| crystal | system | theory | remark | result |
|---|---|---|---|---|
| Si dangling bond (backed by two N and one O) with added NH2 near the interface of Si4O5N2 on Si(001) | 1.9 Å into the amorphous Si4O5N2 from interface 1 | r2SCAN | one site in one model; the site was built around H, so may be tight; a lower structure may be missing; not checked against measurements | passivation reaction energy (negative if exothermic) exchanging atoms with N2 molecules and H2 molecules (Fermi level at mid-gap of Si) -2.81 eV; energy change on passivation by NH₃, giving off 1/2 H₂, with the Fermi level at the centre of the silicon band gap (negative if energy is released) -1.82 eV |
| reaction Si3H8* → SiH3SiH2* + SiH3* on Si-terminated C54-TiSi2(111) precovered with 10.3 Cl per nm² | 1.36 nm² cell | harmonic transition-state theory on RPBE//rev-vdW-DF2 | the surface itself rearranges; the layer rearranges into a higher form than its reference, and a lower one may exist; the layer rearranges into a lower form than its reference; the layer has a lower arrangement that the search missed; the saddle has no imaginary mode on a rigid slab; counts from the reactant's rearranged layer; the top may be too high, as its layer is in a higher form than the reactant's; may include a further rebuilding of the surface | common logarithm of the rate constant of the back reaction in s⁻¹ per site, at 300 °C and unit coverages -4.1 |
| gas-phase reaction Lu(NMe2)3 → Lu(NMe2)2 + NMe2 | - | PBE0-D3(BJ) | not checked against measurements | BDE_298 318.2 kJ/mol; molar reaction entropy Δ_rS_m at 298 K and 1 bar 186 J/(mol K) |
| a-In–Ga–Zn–O with cation ratio In:Ga:Zn = 5:1:3 | O atom (bonded to 3 In at 2.06 to 2.18 Å), defect-free, quenched sample 3 | LAK on r2SCAN geometries | such values missed their lab check; a learned potential made the glass | ¹⁷O quadrupole coupling constant (C_Q) 4.42 MHz |